First-principles data

r2SCAN run on Sb at the Σ9 (221)[1-10] symmetric tilt grain boundary in fcc Cu, substituting on the most compressed Cu site, one solute atom per 0.77 nm² (remark: this method missed its lab check) finished: E_seg vs. substitutional solute in bulk Cu (E_seg < 0: segregation favored) = 0.15 eV